{"compound": "Zr8N3O2(110) surface", "space_group": "C2/m", "system": "11.0 Å film", "method": "r2SCAN", "electron work function [eV]": 3.0}
{"compound": "Pt-Ag compound Pt4Ag", "space_group": "I4/m", "method": "HSE06", "remark": "doubtful: it includes the strain energy of another functional's geometry", "ΔH_f [eV/atom]": 0.0}
{"compound": "Hf3TaRu4", "space_group": "P4/mmm", "system": "neutral Ta vacancy, 32-atom cell, from the pure elements", "method": "HSE06", "remark": "doubtful: it includes the strain energy of another functional's geometry", "energy of formation [eV]": 1.6}
{"compound": "In5NP3Sb", "space_group": "Cm", "method": "optB88-vdW", "density of electronic states g(E) within roughly 0.4 eV on either side of the Fermi level [states/eV per atom]": 0.089}